| formula | symmetry | case | theory | result |
|---|---|---|---|---|
| germanium(IV) nitride (Ge3N4) | #220 | - | LDA | calculated band gap 1.92 eV |
| SnSi2Ge3 | #9 | (001) in-plane biaxial strain of -0.75% | PET-MAD-S 1.6 (machine-learned potential) | energy relative to the unstrained structure 1.190 meV per atom; mean in-plane stress (negative in compression) -1.126 GPa |